When a sheet of VSeTe (uniaxial strain of +1.5% in the sheet plane, transverse to the shortest primitive vector) is calculated with DFT-PBE, the magnetization M is 0.31 μB per atom.

When tetradymite-type Sb2SeTe2 (space group R-3m) ((0001) plane strained biaxially by +1.6%) is calculated with PBE+D3(BJ), the elastic strain energy is 3.590 meV per atom and the average in-plane stress (tensile positive) is 1.202 GPa.

We ran rigid-ion Morse (force field) on 2H-ScCuO2 ((10-10) plane strained biaxially by -2.4%) and found that its elastic strain energy is -3.216 meV per atom and its average in-plane stress (tensile positive) is -0.796 GPa.

We ran HSE06+D3(BJ) on GeSi3O8 (space group P3) (-0.8% uniaxial strain parallel to [0001]) and found that its calculated direct band gap is 6.671 eV.

We ran DFT-r2SCAN on CdNi3O4 (space group P1) and found that its maximum local spin moment is 1.370 μ_B.

When SnZrNb2S8 (space group P3m1) ((0001) plane strained biaxially by +1.6%) is calculated with GFN1-xTB (tight binding) (remark: doubtful: it relaxed to a cell whose proportions differ from the given one's by over 8%), the average DOS within approximately ±0.4 eV of the Fermi level is 0.762 states/eV per atom, the elastic strain energy is 3.456 meV per atom and the average in-plane stress (tensile positive) is 1.534 GPa.

When Fe2CoPd (space group P4/mmm) is calculated with DFT-PBE, the magnetization M is 1.84 μB per atom.

We ran PET-MAD-S 1.6 (machine-learned potential) on In3GaSb4 (space group R3m) (remark: without LO-TO splitting) and found that its highest Γ-point phonon frequency is 211 1/cm.

We ran MACE-MPA-0 (machine-learned potential) on Al4PAs2Sb (space group Pmm2) (+1% uniaxial strain parallel to [001]) and found that its average volume per atom is 24.0 Å^3/atom.

We ran optB88-vdW on CdPbPCl (space group P3m1) and found that its average DOS within approximately ±0.2 eV of the Fermi level is 0.251 states/eV per atom.

When fluorite-type cobalt disilicide (space group Fm-3m) (ε_biax = +1% in the (001) plane, all other strains zero) is calculated with DFT (LDA), the average DOS within approximately ±0.2 eV of the Fermi level is 0.340 states/eV per atom, the mean Fermi speed is 7.522 10⁵ m/s, the elastic strain energy is 3.343 meV per atom and the average in-plane stress (tensile positive) is 4.125 GPa.

When NbRu3O8 (space group Cmmm) (-1.5% uniaxial strain parallel to [100]) is calculated with DFT (LDA), the calculated bandgap energy is 0.00 eV.